Simulation summary

At the r²SCAN level, K$_{6}$AgF$_{12}$ (R$\bar{3}$, no. 148) shows an electron effective mass of 14.00 electron masses.

At the r²SCAN level, Cs$_{2}$Pa(BO$_{3}$)$_{2}$ (R$\bar{3}$m, no. 166) shows a volume of 17.1 Å³ per atom.